substrate-free HfO2 film 8 cation layers thick, cut parallel to the (110) plane of the monoclinic P21/c crystal, relaxed in-plane lattice parameters, as-cut surface areas, clean surfaces by r2SCAN+rVV10 (remark: not checked against measurements) -> lower principal in-plane strain from the bulk's lattice (positive if tensile) -1.39 %, higher principal in-plane strain from the bulk's lattice (positive if tensile) 1.76 %, energy gained by relaxing the in-plane lattice 10.4 meV per cation
free-standing Hf0.5Zr0.5O2 slab (parent phase: tetragonal P42/nmc, orientation: (110), cation layers: 8), indexed on a 3.6 × 3.6 × 5.2 Å cell, Hf and Zr in alternate planes, in-plane lattice relaxed, with areas as cut, bare by r2SCAN+rVV10 (remark: not checked against measurements) -> lower principal in-plane strain from the bulk's lattice (positive if tensile) -2.07 %, higher principal in-plane strain from the bulk's lattice (positive if tensile) -0.53 %, energy gained by relaxing the in-plane lattice 13.7 meV per cation